DFT results

H_i defect in amorphous In-Ga oxide, cation ratio In:Ga = 2:1, q = +1, H attached to an O that binds In at 2.23 Å and 2.26 Å, with the second-nearest O 2.19 Å from H | DFT (r2SCAN) (remark: a learned potential made the glass; this method's wavenumbers just missed their lab check) | harmonic O–H stretch wavenumber 3657 cm^-1 | bond length d(O-H) 0.971 angstrom | q_Bader(H) 0.57 e
H_i defect in amorphous Ga-Zn oxide, cation ratio Ga:Zn = 1:1, q = -1, H attached to an O that binds Zn at 1.88 Å and 1.98 Å, with the second-nearest O 1.61 Å from H | DFT (r2SCAN) (remark: a learned potential made the glass; this method's wavenumbers just missed their lab check) | harmonic O–H stretch wavenumber 3237 cm^-1 | bond length d(O-H) 0.986 angstrom | q_Bader(H) 0.60 e
interstitial H in a-InGaZnO4 at a reduced density of 5.24 g/cm³, total charge -1, hydroxyl O with neighbours Ga (2.00 Å) and In (2.16 Å), 1.96 Å between H and the next O | DFT (r2SCAN) (remark: a learned potential made the glass; this method's wavenumbers just missed their lab check) | harmonic O–H stretch wavenumber 3552 cm^-1 | bond length d(O-H) 0.974 angstrom | q_Bader(H) 0.60 e
H interstitial in 2:3:1 (In:Ga:Zn) amorphous In-Ga-Zn oxide, total charge -1, hydroxyl O with neighbours Ga (1.94 Å) and Zn (2.04 Å), 1.83 Å between H and the next O | DFT (r2SCAN) (remark: a learned potential made the glass; this method's wavenumbers just missed their lab check) | harmonic O–H stretch wavenumber 3411 cm^-1 | bond length d(O-H) 0.981 angstrom | q_Bader(H) 0.62 e
H interstitial in 3:1:2 (In:Sn:Zn) amorphous In-Sn-Zn oxide, q = +1, H attached to an O that binds In at 2.16 Å and 2.36 Å, with the second-nearest O 2.09 Å from H | DFT (r2SCAN) (remark: a learned potential made the glass; this method's wavenumbers just missed their lab check) | harmonic O–H stretch wavenumber 3538 cm^-1 | bond length d(O-H) 0.978 angstrom | q_Bader(H) 0.60 e
H interstitial in 3:2:1 (In:Ga:Zn) amorphous In-Ga-Zn oxide, q = -1, H attached to an O that binds In at 2.04 Å and 2.16 Å, with the second-nearest O 1.76 Å from H | DFT (r2SCAN) (remark: a learned potential made the glass; this method's wavenumbers just missed their lab check) | harmonic O–H stretch wavenumber 3319 cm^-1 | bond length d(O-H) 0.984 angstrom | q_Bader(H) 0.62 e
H interstitial in 10:1:1 (In:Ga:Zn) amorphous In-Ga-Zn oxide, total charge +1, hydroxyl O with neighbours Ga (1.86 Å) and In (2.24 Å), 1.77 Å between H and the next O | DFT (r2SCAN) (remark: a learned potential made the glass; this method's wavenumbers just missed their lab check) | harmonic O–H stretch wavenumber 3105 cm^-1 | bond length d(O-H) 0.996 angstrom | q_Bader(H) 0.62 e
H interstitial in 2:1:1 (In:Ga:Zn) amorphous In-Ga-Zn oxide, q = +1, hydroxyl site: O coordinated by Zn (2.02 Å), Zn (2.09 Å), In (2.17 Å), next O 1.68 Å away from H | DFT (r2SCAN) (remark: a learned potential made the glass; this method's wavenumbers just missed their lab check) | harmonic O–H stretch wavenumber 3092 cm^-1 | bond length d(O-H) 0.996 angstrom | q_Bader(H) 0.61 e
amorphous In2O3 containing an H_i defect, charge +1 (hydroxyl), O–In bond lengths 2.19, 2.31 and 2.47 Å, H to next O 2.05 Å | DFT (r2SCAN) (remark: a learned potential made the glass; this method's wavenumbers just missed their lab check) | harmonic O–H stretch wavenumber 3585 cm^-1 | bond length d(O-H) 0.974 angstrom | q_Bader(H) 0.60 e
interstitial H in amorphous In-Ga-Zn oxide (In:Ga:Zn = 1:1:4), charge +1, as a hydroxyl whose O is bonded to Zn at 2.01 Å, Zn at 2.12 Å, In at 2.14 Å, with the next O 1.57 Å from H | DFT (r2SCAN) (remark: a learned potential made the glass; this method's wavenumbers just missed their lab check) | harmonic O–H stretch wavenumber 2799 cm^-1 | bond length d(O-H) 1.011 angstrom | q_Bader(H) 0.61 e
H interstitial in 3:1:2 (In:Ga:Zn) amorphous In-Ga-Zn oxide, q = +1, hydroxyl site: O coordinated by In (2.08 Å), In (2.13 Å), Zn (2.15 Å), next O 1.62 Å away from H | DFT (r2SCAN) (remark: a learned potential made the glass; this method's wavenumbers just missed their lab check) | harmonic O–H stretch wavenumber 2920 cm^-1 | bond length d(O-H) 1.005 angstrom | q_Bader(H) 0.63 e
interstitial H in amorphous In-Ga-Zn oxide (In:Ga:Zn = 2:1:3), charge -1, as a hydroxyl whose O is bonded to Zn at 2.23 Å, Zn at 2.28 Å, In at 2.35 Å, In at 2.44 Å, with the next O 2.93 Å from H | DFT (r2SCAN) (remark: a learned potential made the glass; this method's wavenumbers just missed their lab check) | harmonic O–H stretch wavenumber 3574 cm^-1 | bond length d(O-H) 0.974 angstrom | q_Bader(H) 0.53 e